First-principles data

Formula	Space group	Method	ρ × λ (worst axis) [×10⁻¹⁶ Ω m²]
Cu14AlSi	Amm2	r2SCAN	11.3